Calculated properties

Task: estimate the r2SCAN result for Ge5S7 (C2/m) (remark: doubtful).
Answer: density of states within about 0.4 eV of the Fermi level 0.164 states/eV per atom

Q: What does rMS-RPBEl give for Mg2Sc3MnS8 (R-3m) (at 1 GPa)?
A: The density of states within about 0.4 eV of the Fermi level is 0.141 states/eV per atom, the spin polarisation near the Fermi level is 99.82 % and the largest spin moment on one atom is 3.773 μB.

Q: What does PBEsol give for Sr2FeWSe6 (Fm-3m)?
A: The formation energy is -0.67 eV/atom.

Q: What does HSE06 give for Ga4Al3In3P4Sb6 (Cm, #8) (at 6 GPa)?
A: The calculated smallest direct gap is 0.846 eV.

Q: What does HSE06 give for SnSi5C6 (P-4m2)?
A: The calculated smallest direct gap is 2.013 eV.

Task: estimate the rMS-RPBEl result for LaMnIn5 (P4/mmm, #123) (-0.5% biaxial strain in the (100) plane).
Answer: net magnetic moment 0.44 μB/atom

Q: What does vdW-DF-cx give for Cu2ZnZrSe4 (I-42m, #121) (remark: without LO-TO splitting)?
A: The highest zone-center phonon frequency is 264 cm-1.

Task: estimate the PBEsol result for V6NO (R-3, #148).
Answer: density of states within about 0.2 eV of the Fermi level 0.858 states/eV per atom

Task: estimate the PBEsol result for BaRhSi (P2_13, #198) (-1% biaxial strain in the (110) plane).
Answer: calculated band gap 0.00 eV

Q: What does r2SCAN give for K2ZnSe2 (Ibam)?
A: The elastic Debye temperature is 197.7 K.

Task: estimate the rSCAN result for CdPbP2 (P-4m2, #115).
Answer: density of states within about 0.2 eV of the Fermi level 0.071 states/eV per atom

Task: estimate the HISS+SOC result for NaZnPbSb (F-43m).
Answer: calculated band gap 0.00 eV